{"formula": "BaCuInP2", "sg": "C2/m, no. 12", "xc": "HSE06 hybrid DFT", "calculated energy band gap [eV]": 0.83}
{"formula": "PtCuZn2", "sg": "I4/mmm, no. 139", "xc": "r2SCAN meta-GGA", "calculated energy band gap [eV]": 0.00}
{"formula": "BaZnGe", "sg": "P-6m2, no. 187", "xc": "HSE06 hybrid DFT", "calculated energy band gap [eV]": 0.00}
{"formula": "Ho4TiO4Se4", "sg": "C2/m, no. 12", "xc": "HSE06 hybrid DFT", "remark": "4f levels left out", "calculated energy band gap [eV]": 1.10}
{"formula": "UIClF", "sg": "R3m, no. 160", "xc": "HSE06 hybrid DFT", "calculated energy band gap [eV]": 2.67}
{"formula": "CuAl5S8", "sg": "F-43m", "xc": "HSE06 hybrid DFT", "calculated energy band gap [eV]": 2.49}
{"formula": "FrGdMo2O8", "sg": "P-3m1", "xc": "HSE06 hybrid DFT", "calculated energy band gap [eV]": 5.53}
{"formula": "ZrGe2F8", "sg": "C2/m, no. 12", "xc": "HSE06 hybrid DFT", "calculated energy band gap [eV]": 5.65}
{"formula": "AcRu2Si2", "sg": "I4/mmm, no. 139", "xc": "r2SCAN meta-GGA", "calculated energy band gap [eV]": 0.00}
{"formula": "Cu7As", "sg": "Pmmn", "xc": "r2SCAN+rVV10", "calculated energy band gap [eV]": 0.00}
{"formula": "Cu3(PO4)2 (copper(II) phosphate)", "sg": "P2_1/c, no. 14", "xc": "r2SCAN+U", "calculated energy band gap [eV]": 2.26}
{"formula": "FrBiCdCl6", "sg": "P312, no. 149", "xc": "HSE06 hybrid DFT", "calculated energy band gap [eV]": 5.03}
{"formula": "BaHfCl6", "sg": "C2/c, no. 15", "xc": "HSE06 hybrid DFT", "calculated energy band gap [eV]": 5.22}
{"formula": "Sr2CaO3", "sg": "Fddd", "xc": "HSE06 hybrid DFT", "calculated energy band gap [eV]": 4.89}
{"formula": "NaPtPaS3", "sg": "Cmcm, no. 63", "xc": "HSE06 hybrid DFT", "calculated energy band gap [eV]": 1.42}
{"formula": "K2MgU2Te6", "sg": "C2/m, no. 12", "xc": "HSE06 hybrid DFT", "calculated energy band gap [eV]": 1.40}